Computed values

1. 4-atom Co cluster on TiN(111) with a complete O overlayer continuing the N sublattice and H on a third of the O, lowest-energy flat-lying configuration: r2SCAN+rVV10 (remark: an idealized termination) shortest Co-Co distance within the cluster 2.27 Å, shortest distance to a surface O atom 1.92 Å, net Bader charge on the cluster 1.01 e, net Hirshfeld spin moment on the cluster 8.9 μB, adhesion energy against the free cluster frozen in this shape (positive if bound) 3.79 eV
2. a 4-atom Co cluster on bare IrO2(110), lowest heaped or upright form: r2SCAN+rVV10 (remark: the thin slab distorts) shortest Co-Co distance within the cluster 2.22 Å, shortest distance to a surface O atom 1.86 Å, net Bader charge on the cluster 2.07 e, net Hirshfeld spin moment on the cluster 8.9 μB, adhesion energy against the free cluster frozen in this shape (positive if bound) 10.15 eV